Calculations on AuC3Y6 [P21/m] with r2SCAN meta-GGA yield a resistivity times mean free path along worst axis of 80.4 ×10⁻¹⁶ Ω m² and a spin polarisation of current of 0.0 %.
With r2SCAN meta-GGA, we obtain for hexagonal close-packed Tb a resistivity times mean free path along worst axis of 17.5 ×10⁻¹⁶ Ω m².
Calculations on As3La2Ni4Sb [P-4m2] with r2SCAN meta-GGA yield a resistivity times mean free path along worst axis of 35.0 ×10⁻¹⁶ Ω m².
Calculations on In4MgPt [Cmcm] with r2SCAN meta-GGA yield a resistivity times mean free path along worst axis of 26.6 ×10⁻¹⁶ Ω m².
Calculations on Ba2Ca6Sr3 [Immm] with r2SCAN meta-GGA yield a resistivity times mean free path along worst axis of 69.8 ×10⁻¹⁶ Ω m².
Calculations on Ga3Pd5 [Cmmm] with r2SCAN meta-GGA yield a resistivity times mean free path along worst axis of 16.5 ×10⁻¹⁶ Ω m².
With r2SCAN meta-GGA, we obtain for GdO4Sr2 [Pbam] a resistivity times mean free path along worst axis of 180 ×10⁻¹⁶ Ω m² and a spin polarisation of current of 100 %.
Calculations on Dy2NiSn6 [Cmmm] with r2SCAN meta-GGA yield a resistivity times mean free path along worst axis of 54.9 ×10⁻¹⁶ Ω m².